At the HSE level, the Pt self-interstitial (Pt_{i}) in PtS [P4_2/m] (remark: further charges may be stable) shows a (2+/+) defect level above the top of the valence band of 0.20 eV, a (2+/+) defect level below the bottom of the conduction band of 1.05 eV, a (+/0) defect level above the top of the valence band of 0.97 eV and a (+/0) defect level below the bottom of the conduction band of 0.28 eV. At the r²SCAN with HSE06 band edges level, O replacing As (OAs) in MgAs2 [I4_122] shows a (+/0) defect level above the top of the valence band of 0.44 eV, a (+/0) defect level below the bottom of the conduction band of 1.05 eV, a (0/−) defect level above the top of the valence band of 0.72 eV and a (0/−) defect level below the bottom of the conduction band of 0.77 eV. According to r²SCAN, B on Si's site next to N on O's site in HfSiO4 [I41/amd] (remark: B_Si–N_O(+1) has rearranged away from the named sites) has a metastable (2+/+) defect level above the top of the valence band of 0.39 eV and a metastable (+/0) defect level above the top of the valence band of 1.62 eV. According to r²SCAN+rVV10, the (001) surface of Mg2Cd3Se5 [I-4m2] (ending in half a plane of Cd over Se, Mg, Se, Cd, Se and Cd, from the bulk band edges) has an electron affinity of 4.20 eV.